{"compound": "YBiO2F2", "space_group": "#115", "method": "DFT-HSE06", "photon energy at which the absorption coefficient reaches 10 μm⁻¹ [eV]": 5.048, "reflectance (589 nm) [%]": 12.00, "real refractive index (589 nm)": 2.060, "k at 589 nm": 0.000, "real refractive index (193 nm)": 2.520, "k at 193 nm": 0.781}
{"compound": "Li2SOH2", "space_group": "Pmn21", "method": "DFT-PBEsol", "polycrystalline transverse sound velocity [km s⁻¹]": 2.663, "Debye temperature (elastic) [K]": 403.4}
{"compound": "Ba2CdIn", "space_group": "#225", "method": "PET-OMAD-S (machine-learned potential)", "min. optical phonon freq. at Γ (imag. as negative) [cm-1]": 44.46}
{"compound": "Zr5WC3", "space_group": "#156", "method": "MACE-MPA-0 (machine-learned potential)", "polycrystalline shear modulus in the Voigt-Reuss-Hill approximation [GPa]": 50.87, "Young's modulus (Voigt–Reuss–Hill average) [GPa]": 133.6, "C11 [GPa]": 249.5, "C12 [GPa]": 66.57, "C13 [GPa]": 67.67, "C33 [GPa]": 181.5}
{"compound": "LaIrAs", "space_group": "I41md", "system": "+2% biaxial strain in the (100) plane", "method": "DFT-r2SCAN", "average DOS within approximately ±0.2 eV of the Fermi level [states/eV per atom]": 0.535, "strain energy E_s [meV per atom]": 9.383, "direction-averaged in-plane stress σ_ip (positive for tension) [GPa]": 3.322}
{"compound": "orthorhombic perovskite LaGaO3", "system": "shear strain of +3% between the [001] and [010] directions", "method": "DFT-HSE06", "nearest-neighbor distance averaged over all atoms [Å]": 2.059, "d_min(Ga–first shell) [Å]": 1.971, "maximum distance from Ga to its first-shell neighbors [Å]": 2.001}
{"compound": "La4Ag3Zn", "space_group": "#123", "method": "DFT-HSE06", "E_f [eV atom⁻¹]": -0.29}
{"compound": "BaCuZn2", "space_group": "R3m", "method": "DFT-HSE06", "calculated band-gap energy [eV]": 0.00}